Simulation summary

| Formula | Symmetry | System | Method | Result |
|---|---|---|---|---|
| YRu2P2 | I4/mmm | [100]–[001] shear strain: +2.25% | DFT (PBEsol) | density of states within about 0.2 eV of the Fermi level 0.382 states/eV per atom; energy relative to the unstrained cell 2.228 meV/atom; shear stress 2.086 GPa |
| Au2AgZn | P4/mmm | P = 9 GPa | r²SCAN+SOC | density of states within about 0.2 eV of the Fermi level 0.258 states/eV per atom; mean Fermi velocity 10.68 10⁵ m/s |
| ordered ZrSSe0.5Te0.5 | P3m1 | - | rVV10 | density of states within about 0.2 eV of the Fermi level 0.276 states/eV per atom |
| HfMo2N | Cmmm | at the lattice parameters of HfTi2N | DFT-LDA | density of states within about 0.2 eV of the Fermi level 0.780 states/eV per atom; mean Fermi velocity 3.544 10⁵ m/s |